According to PBEsol, CaNi2P2 in I4/mmm (r2SCAN structure) has an average Fermi velocity of 5.35 ×10⁵ m/s.
At the PBEsol level, orthorhombic La₃Ni₄Si₄ in #71 (relaxed using the r2SCAN functional, a the shortest axis and c the longest) shows an average Fermi velocity of 3.13 ×10⁵ m/s.
At the LAK level, barium-I (structure optimized with r2SCAN) (remark: the structure isn't fully relaxed) shows an average Fermi velocity of 4.43 ×10⁵ m/s.
According to r2SCAN, Ca4Ni4Ge3 in Cmcm (r2SCAN structure, axes a < b < c) has an average Fermi velocity of 5.13 ×10⁵ m/s.
At the r2SCAN level, hexagonal Zr₂NiP₂ in #194 (structure optimized with r2SCAN) shows an average Fermi velocity of 5.16 ×10⁵ m/s.
According to r2SCAN, A15 trimolybdenum silicide in #223 (structure optimized with r2SCAN) has an average Fermi velocity of 6.69 ×10⁵ m/s.
At the HSE06 level, tetragonal LiRh₂Si₂ in #127 (structure optimized with r2SCAN) shows an average Fermi velocity of 8.26 ×10⁵ m/s.
According to PBEsol, orthorhombic HfSb in #63 (relaxed using the r2SCAN functional, a the shortest axis and c the longest) has an average Fermi velocity of 2.77 ×10⁵ m/s.
According to HSE06, rock-salt zirconium nitride in #225 (structure optimized with r2SCAN) has an average Fermi velocity of 12.2 ×10⁵ m/s.
According to HSE06, tetragonal LuZn₁₂ in #139 (structure optimized with r2SCAN) has an average Fermi velocity of 12.3 ×10⁵ m/s.
At the r2SCAN level, L12 Al₃Lu (structure optimized with r2SCAN) shows an average Fermi velocity of 10.4 ×10⁵ m/s.
According to r2SCAN+SOC, orthorhombic Lu₆Ni₂Sn in #71 (relaxed using the r2SCAN functional, a the shortest axis and c the longest) has an average Fermi velocity of 1.88 ×10⁵ m/s.
According to r2SCAN, Nb5Ge3B in P63/mcm (r2SCAN structure) has an average Fermi velocity of 4.08 ×10⁵ m/s.
According to HSE06, tetragonal Nb₃Si in #82 (structure optimized with r2SCAN) has an average Fermi velocity of 2.09 ×10⁵ m/s.
According to LAK, LaPd2Ge2 in I4/mmm (r2SCAN structure) has an average Fermi velocity of 7.01 ×10⁵ m/s.
According to r2SCAN+SOC, Y2Rh3Sn5 in Cmc21 (r2SCAN structure, axes a < c < b) has an average Fermi velocity of 4.70 ×10⁵ m/s.
At the PBEsol level, orthorhombic RbAu₃Ga₂ in #62 (structure optimized with r2SCAN, axes chosen so that a > c > b) shows an average Fermi velocity of 5.36 ×10⁵ m/s.
At the HSE06 level, hexagonal LaPdHg in #189 (structure optimized with r2SCAN) shows an average Fermi velocity of 4.94 ×10⁵ m/s.
According to r2SCAN, LuNiAl2 in Cmcm (r2SCAN structure, axes a < c < b) has an average Fermi velocity of 5.89 ×10⁵ m/s.
At the PBEsol level, ScAg2In in Fm-3m (r2SCAN structure) shows an average Fermi velocity of 6.50 ×10⁵ m/s.
According to r2SCAN, cubic Bi₂Ir₂O₇ (bismuth iridate) in #227 (structure optimized with r2SCAN) has an average Fermi velocity of 3.37 ×10⁵ m/s.
At the LAK level, rhombohedral Mg₃In in #166 (structure optimized with r2SCAN) shows an average Fermi velocity of 9.98 ×10⁵ m/s.
At the PBEsol level, orthorhombic Rb₂Au₃ in #71 (relaxed using the r2SCAN functional, a the shortest axis and c the longest) shows an average Fermi velocity of 9.53 ×10⁵ m/s.
At the r2SCAN+SOC level, cubic Li₂AuTl in #216 (structure optimized with r2SCAN) (remark: the lattice has imaginary phonons at 295 K in one or more functionals) shows an average Fermi velocity of 10.6 ×10⁵ m/s.
According to HSE06, Li2Pd3B in P4332 (r2SCAN structure) has an average Fermi velocity of 4.31 ×10⁵ m/s.
According to HSE06, orthorhombic SrPdIn in #62 (geometry optimized at the r²SCAN level, axis convention b < a < c) has an average Fermi velocity of 6.70 ×10⁵ m/s.
At the LAK level, Sc2Os5B4 in Pbam (r2SCAN structure, axes c < a < b) shows an average Fermi velocity of 2.79 ×10⁵ m/s.
According to PBEsol, hexagonal ZrOsGe in #189 (structure optimized with r2SCAN) has an average Fermi velocity of 4.97 ×10⁵ m/s.
According to HSE06, tetragonal Zr₂Au₂In in #127 (structure optimized with r2SCAN) has an average Fermi velocity of 5.22 ×10⁵ m/s.
According to r2SCAN+SOC, B19 MoIr in #51 (geometry optimized at the r²SCAN level, axis convention b < a < c) has an average Fermi velocity of 6.24 ×10⁵ m/s.
According to LAK, hexagonal CaRh₃B₂ in #191 (structure optimized with r2SCAN) has an average Fermi velocity of 6.82 ×10⁵ m/s.
According to r2SCAN+SOC, monoclinic NaGe₆As₆ in #12 (structure optimized with r2SCAN, axes chosen so that a > c > b) has an average Fermi velocity of 4.63 ×10⁵ m/s.